formula	system	theory	remark	result
w-CoO(0001) with a bridging OH density of 5.7 × 10¹⁴ cm⁻² (Co native oxide model)	reaction [C4H9S]* + Hf(NMe2)4 → NMe2* + [C4H9S]Hf(NMe2)3 (Hf(NMe2)4 = tetrakis(dimethylamido)hafnium) at a full inhibitor layer of butanethiol (bound by BuSH + OH* → C4H9S* + H2O; 5.7 per nm²), less one molecule per cell,, lateral cell area: 1.40 nm²	rev-vdW-DF2//r²SCAN+rVV10	not checked against measurements; from a constrained structure, not a true saddle; this method nearly closes the oxide's gap	TS energy relative to separated reactants 4.47 eV; barrier height measured from the adsorbed state 4.94 eV
bare W(110)	reaction AlMe2(OiPr) → AlC4H10O* + CH3* (AlMe2(OiPr) = isopropoxodimethylaluminium) at a full inhibitor layer of bis(dimethylamino)dimethylsilane (bound by SiMe2(NMe2)2 → SiC4H12N* + C2H6N*; 1.3 per nm²), 1.48 nm² cell	optB88-vdW//r²SCAN+rVV10	not checked against measurements; from a constrained structure, not a true saddle; the top may be a constrained point on the way into the layer	TS energy relative to separated reactants 0.12 eV; ΔE‡ shift of the TS level by the inhibitor (inhibited − uninhibited, best site on each) 2.66 eV
SiOCH model surface of methylated a-SiO₂ (2.8 Si-CH₃/nm², 1.4 OH/nm²)	reaction O-H* + Ru(cymene)(chd) → O-Ru(cymene)(chd·H)* (Ru(cymene)(chd) = (1,3-cyclohexadiene)(p-cymene)ruthenium) at a full inhibitor layer of acetic acid (bound by AcOH + OH* → C2H3O2* + H2O; 0.7 per nm²), lateral cell area: 1.45 nm²	HSE06-D3(BJ)//r²SCAN+rVV10	not checked against measurements; from a constrained structure, not a true saddle; one patch of a glass that a learned potential made; the slab may have a lower form	TS energy relative to separated reactants 1.22 eV; barrier height measured from the adsorbed state 2.10 eV; ΔE‡ shift of the TS level by the inhibitor (inhibited − uninhibited, best site on each) 1.21 eV
amorphous Al₂O₃ with 7.2 OH/nm²	reaction O-H* + Ru(EtCp)2 → O-Ru(EtCp)* + EtCpH (Ru(EtCp)2 = bis(ethylcyclopentadienyl)ruthenium) at a full inhibitor layer of acetylacetone (enol) (bound by Hacac + OH* → C5H7O2* + H2O; 3.6 per nm²), less one molecule per cell,, lateral cell area: 1.11 nm²	HSE06-D3(BJ)//r²SCAN+rVV10	not checked against measurements; an unconfirmed saddle; one patch of a glass that a learned potential made; the slab has a lower form	TS energy relative to separated reactants 2.40 eV; barrier height measured from the adsorbed state 3.17 eV; ΔE‡ shift of the TS level by the inhibitor (inhibited − uninhibited, best site on each) 1.45 eV
amorphous phase of Si₂N₂O	reaction Si-O + H2 → Si-H + H-O of one molecule with one Si-O bond, one site picked for a low-lying TS, d(Si–O) = 1.64 Å, ∠Si–O–Si = 115°, attacked Si bound to 1 O + 3 N, leaving O to 2 Si	PBE0-D3(BJ) on r²SCAN+rVV10 geometries	barely checked against measurements; a learned potential made the glass; probably about 0.2 eV too low, to judge by coupled cluster on molecules; the attacked bond doesn't fully break	relative TS energy ΔE_TS (w.r.t. the gas-phase reactant and guest-free glass) 1.60 eV; E_TS − E(lowest state of the molecule beside the bond) 1.64 eV
amorphous SiBCN containing 8 atomic percent hydrogen (modeled as Si₂₈B₂₄N₅₄C₈H₁₀)	reaction Si-C + HF → Si-F + H-C of one molecule with one Si-C bond, single bond of length 1.82 Å chosen for a low saddle-point energy, nearest neighbours 3 N and 1 C for the attacked Si, 1 B and 2 Si for the leaving C, angles to the bond at the latter 106° and 133°	r²SCAN on r²SCAN+rVV10 geometries	barely checked against measurements; the glass is a bond-switching model; other bonds change too; this glass's gap and easiest reactions may be those of defects; probably about 0.2 eV too low, to judge by coupled cluster on molecules; the attacked bond doesn't fully break; counted from a lower form of the glass	relative TS energy ΔE_TS (w.r.t. the gas-phase reactant and guest-free glass) -0.44 eV
amorphous phase of MgSiO₃	reaction Mg-O + H2O → Mg-OH + H-O of one molecule with one Mg-O bond, for one 1.91 Å bond chosen for a low-energy transition state, attacked Mg bonded to 5 O, leaving O bonded to 1 Si and 2 Mg at 88° and 170° to that bond	r²SCAN on r²SCAN+rVV10 geometries	barely checked against measurements; a learned potential made the glass; other bonds change too; probably about 0.2 eV too low, to judge by coupled cluster on molecules; the search is unsure in glasses with a metal; the attacked bond doesn't fully break	relative TS energy ΔE_TS (w.r.t. the gas-phase reactant and guest-free glass) -0.63 eV
borophosphosilicate glass (Si₂₈B₆P₄O₇₅, B:P:Si = 3:2:14)	reaction B-O + NH3 → B-NH2 + H-O of one molecule with one B-O bond, lowest among the bonds of this kind examined	rev-vdW-DF2 on r²SCAN+rVV10 geometries	barely checked against measurements; the glass is a bond-switching model; probably about 0.2 eV too low, to judge by coupled cluster on molecules	relative TS energy ΔE_TS (w.r.t. the gas-phase reactant and guest-free glass) 0.10 eV
clean ruthenium (0001) surface	reaction Ru(EtCp)(dmpd) → C14H19Ru* + H* (by C-H scission; Ru(EtCp)(dmpd) = (2,4-dimethylpentadienyl)(ethylcyclopentadienyl)ruthenium) at a full inhibitor layer of butanal (bound by butanal → C4H7O* + ½ H2; 3.8 per nm²), lateral cell area: 1.57 nm²	r²SCAN+rVV10	not checked against measurements	TS energy relative to separated reactants 0.65 eV; barrier height measured from the adsorbed state 1.38 eV; ΔE‡ shift of the TS level by the inhibitor (inhibited − uninhibited, best site on each) 2.30 eV; ΔE_rxn (separated reactants → adsorbed products) 0.35 eV
pristine TiN(100)	reaction MoOF4 → MoOF3* + F* at a full inhibitor layer of bis(dimethylamino)dimethylsilane (bound by SiMe2(NMe2)2 → SiC4H12N* + C2H6N*; 1.1 per nm²), lateral cell area: 1.78 nm²	r²SCAN+rVV10	not checked against measurements; its electronic state is in doubt	TS energy relative to separated reactants -3.75 eV; barrier height measured from the adsorbed state 1.24 eV; ΔE‡ shift of the TS level by the inhibitor (inhibited − uninhibited, best site on each) 0.30 eV; ΔE_rxn (separated reactants → adsorbed products) -4.84 eV
amorphous phase of HfO₂	reaction Hf-O + H2 → Hf-H + H-O of one molecule with one Hf-O bond, typical-bond average, N = 3	r²SCAN on r²SCAN+rVV10 geometries	barely checked against measurements; a learned potential made the glass; probably about 0.2 eV too low, to judge by coupled cluster on molecules; the search is unsure in glasses with a metal; at some sites the attacked bond doesn't fully break; at some sites a higher saddle may lie on the way	relative TS energy ΔE_TS (w.r.t. the gas-phase reactant and guest-free glass) 2.39 eV
clean copper (111) surface	reaction RuO4 → RuO4* (between the inhibitors) at a full inhibitor layer of benzotriazole (bound by benzotriazole → C6H4N3* + ½ H2; 4.7 per nm²), lateral cell area: 1.48 nm²	optB88-vdW//r²SCAN+rVV10	not checked against measurements; the inhibitors move aside, over an unknown barrier; the top may be a constrained point on the way into the layer	TS energy relative to separated reactants 0.83 eV
bare Mo(110)	reaction [C5H4N]* + Mo(NtBu)2(NMe2)2 → NMe2* + [C5H4N]Mo(NtBu)2(NMe2)* (Mo(NtBu)2(NMe2)2 = bis(tert-butylimido)bis(dimethylamido)molybdenum) at a full inhibitor layer of pyridine (bound by pyridine → C5H4N* + ½ H2; 4.6 per nm²), 1.54 nm² cell	rev-vdW-DF2//r²SCAN+rVV10	not checked against measurements; from a constrained structure, not a true saddle	TS energy relative to separated reactants 4.63 eV; barrier height measured from the adsorbed state 5.28 eV
amorphous InGaZnO₄ with 6.9 OH/nm²	reaction [C4H9S]* + Hf(NMe2)4 → NMe2* + [C4H9S]Hf(NMe2)3 (Hf(NMe2)4 = tetrakis(dimethylamido)hafnium) at a full inhibitor layer of butanethiol (bound by BuSH + OH* → C4H9S* + H2O; 5.2 per nm²), less one molecule per cell,, lateral cell area: 1.16 nm²	rev-vdW-DF2//r²SCAN+rVV10	not checked against measurements; from a constrained structure, not a true saddle; one patch of a glass that a learned potential made; the slab has a lower form	TS energy relative to separated reactants 1.20 eV; barrier height measured from the adsorbed state 1.68 eV
amorphous Si₃₆N₂₂C₂₈H₅₄ (SiCN:H, [H] = 39 at.%)	reaction Si-N + HBr → Si-Br + H-N of one molecule with one Si-N bond, Si–N scission at a site chosen as representative, 1.76 Å bond, target Si bound to 1 H, 1 N and 2 C, leaving-group N shared by 3 Si with its other bonds at 106° and 117° to the cleaved one	rev-vdW-DF2 on r²SCAN+rVV10 geometries	barely checked against measurements; the glass is a bond-switching model; probably about 0.2 eV too low, to judge by coupled cluster on molecules; the highest of 2 saddles	relative TS energy ΔE_TS (w.r.t. the gas-phase reactant and guest-free glass) 0.34 eV
amorphous phase of As₂Se₃	reaction As-As + H2O → As-OH + H-As of one molecule with one As-As bond, typical-bond average, N = 3	rev-vdW-DF2 on r²SCAN+rVV10 geometries	barely checked against measurements; a learned potential made the glass; probably about 0.2 eV too low, to judge by coupled cluster on molecules; many such bonds gave no path; at some sites the attacked bond doesn't fully break; at some sites a higher saddle may lie on the way	relative TS energy ΔE_TS (w.r.t. the gas-phase reactant and guest-free glass) 1.73 eV; E_TS − E(lowest state of the molecule beside the bond) 2.14 eV
wurtzite-phase ZnO(0001) ALD starting surface with 5.6 bridging hydroxyls (OH) per nm²	reaction O-H* + WF6 → O-WF5* + HF (first ligand exchange), 1.08 nm² slab cell	ωB97M-V//r²SCAN+rVV10	r2SCAN+rVV10 missed its lab check on barriers; a higher saddle may lie on the way; the polar slab has an unscreened field	transition state energy with respect to the isolated reactants -1.22 eV; energy barrier of the reverse surface reaction, from adsorbed products 1.25 eV
amorphous Si3N4	reaction Si-N + H2S → Si-SH + H-N of one molecule with one Si-N bond, at one 1.74 Å bond picked as typical, with the attacked Si bonded to 4 N, and the leaving N to 3 Si at angles of 109° and 130° to the bond	r²SCAN+rVV10	barely checked against measurements; a learned potential made the glass; other bonds change too; probably about 0.2 eV too low, to judge by coupled cluster on molecules; the attacked bond doesn't fully break	relative TS energy ΔE_TS (w.r.t. the gas-phase reactant and guest-free glass) 4.55 eV
amorphous Si4O5N2	reaction Si-O + NH3 → Si-NH2 + H-O of one molecule with one Si-O bond, at one 1.62 Å bond picked as typical, with the attacked Si bonded to 3 O and 1 N, and the leaving O to 2 Si at an angle of 124° to the bond	PBE0-D3(BJ) on r²SCAN+rVV10 geometries	barely checked against measurements; a learned potential made the glass; probably about 0.2 eV too low, to judge by coupled cluster on molecules; the attacked bond doesn't fully break	relative TS energy ΔE_TS (w.r.t. the gas-phase reactant and guest-free glass) 2.24 eV; E_TS − E(lowest state of the molecule beside the bond) 2.50 eV
porous organosilicate glass (SiCOH) with two methyl groups to three Si (modelled as Si27C18O45H54)	reaction Si-CH3 + HCl → Si-Cl + CH4 of one molecule with one Si-CH3 bond, mean over 3 typical bonds	PBE0-D3(BJ) on r²SCAN+rVV10 geometries	barely checked against measurements; the glass is a bond-switching model; probably about 0.2 eV too low, to judge by coupled cluster on molecules	relative TS energy ΔE_TS (w.r.t. the gas-phase reactant and guest-free glass) 1.73 eV; E_TS − E(lowest state of the molecule beside the bond) 2.09 eV
hydroxylated m-ZrO₂(-111) with 4.5 bridging OH/nm²	reaction O-H* + Ru(tmm)(CO)3 → O-Ru(CO)3(tmm·H)* (Ru(tmm)(CO)3 = tricarbonyl(trimethylenemethane)ruthenium) at a full inhibitor layer of butylphosphonic acid (bound by BuPO3H2 + OH* → PC4H10O3* + H2O; 4.5 per nm²), less one molecule per cell,, lateral cell area: 1.33 nm²	HSE06-D3(BJ)//r²SCAN+rVV10	not checked against measurements; a higher saddle may lie on the way; from a constrained structure, not a true saddle; the reference layer relaxed to a lower form; the true top may be higher	TS energy relative to separated reactants 2.78 eV; barrier height measured from the adsorbed state 3.36 eV; ΔE‡ shift of the TS level by the inhibitor (inhibited − uninhibited, best site on each) 2.60 eV
amorphous WO₃ with 4.1 × 10¹⁴ OH/cm² (model of W native oxide)	reaction O-H* + MoO2Cl2 → O-MoO2Cl* + HCl at a full inhibitor layer of acetic acid (bound by AcOH + OH* → C2H3O2* + H2O; 3.4 per nm²), less one molecule per cell,, lateral cell area: 1.46 nm²	optB88-vdW//r²SCAN+rVV10	not checked against measurements; one patch of a glass that a learned potential made	TS energy relative to separated reactants 0.03 eV; barrier height measured from the adsorbed state 0.87 eV; ΔE‡ shift of the TS level by the inhibitor (inhibited − uninhibited, best site on each) 0.30 eV; ΔE_rxn (separated reactants → adsorbed products) -0.25 eV
dimerized Si(100)-(2×1) surface saturated with one H atom per dimer atom	reaction Mo(C6H6)2 → Mo(C6H6)* + C6H6, lateral cell area: 1.18 nm²	r²SCAN+rVV10	this method missed its lab check on barriers; a lower path may exist; a structure isn't fully relaxed; other bonds change too; the saddle covers only part of the step	TS energy relative to separated reactants 1.08 eV
BSG dielectric containing four boron atoms per 15 silicon atoms (represented by Si₃₀B₈O₇₂)	reaction Si-O + HF → Si-F + H-O of one molecule with one Si-O bond, single 1.63 Å bond picked for low TS energy, attacked Si 4-fold coordinated by O, leaving O 2-fold coordinated by Si, bond angle at that O 133°	r²SCAN on r²SCAN+rVV10 geometries	barely checked against measurements; the glass is a bond-switching model; probably about 0.2 eV too low, to judge by coupled cluster on molecules	relative TS energy ΔE_TS (w.r.t. the gas-phase reactant and guest-free glass) 0.69 eV; E_TS − E(lowest state of the molecule beside the bond) 1.11 eV
non-crystalline RuO₂ skin on Ru(0001) carrying 3.8 OH groups per nm² (native oxide of ruthenium, modelled)	reaction O-[C3H9Si]* + MoCl5 → O-MoCl4* + [C3H9Si]Cl at a full inhibitor layer of (dimethylamino)trimethylsilane (bound by SiMe3(NMe2) + H* → SiC3H9* + C2H7N; 2.5 per nm²), less one molecule per cell,, lateral cell area: 1.57 nm²	r²SCAN+rVV10	not checked against measurements; a surface atom is drawn up, over an unknown barrier; an unconfirmed saddle; one patch of a glass that a learned potential made; other bonds change too	TS energy relative to separated reactants 0.68 eV; barrier height measured from the adsorbed state 2.21 eV
amorphous Ta₂O₅ with 4.7 OH/nm²	reaction O-H* + MoCl5 → O-MoCl4* + HCl, lateral cell area: 1.27 nm²	rev-vdW-DF2//r²SCAN+rVV10	r2SCAN+rVV10 missed its lab check on barriers; a higher saddle may lie on the way; one patch of a glass that a learned potential made; other bonds change too; the slab has a lower form	TS energy relative to separated reactants -1.94 eV
organosilicate glass (SiCOH) with one methyl group to three Si (modelled as Si30C10O55H30)	reaction Si-CH3 + H2 → Si-H + CH4 of one molecule with one Si-CH3 bond, at one 1.83 Å bond picked for a low product, with the attacked Si bonded to 3 O and 1 C, and the leaving C to 3 H and 1 Si at angles of 110°, 111° and 112° to the bond	r²SCAN on r²SCAN+rVV10 geometries	barely checked against measurements; the glass is a bond-switching model; other bonds change too; probably about 0.2 eV too low, to judge by coupled cluster on molecules	relative TS energy ΔE_TS (w.r.t. the gas-phase reactant and guest-free glass) 2.83 eV; E_TS − E(lowest state of the molecule beside the bond) 2.52 eV
amorphous GeSe2	reaction Se-Se + HF → Se-F + H-Se of one molecule with one Se-Se bond, at one 2.36 Å bond picked as typical, with the attacked Se bonded to 1 Se and 1 Ge, and the leaving Se to 1 Ge and 1 Se at an angle of 98° to the bond	r²SCAN on r²SCAN+rVV10 geometries	barely checked against measurements; a learned potential made the glass; probably about 0.2 eV too low, to judge by coupled cluster on molecules; the attacked bond doesn't fully break; a higher saddle may lie on the way	relative TS energy ΔE_TS (w.r.t. the gas-phase reactant and guest-free glass) 2.05 eV; E_TS − E(lowest state of the molecule beside the bond) 2.31 eV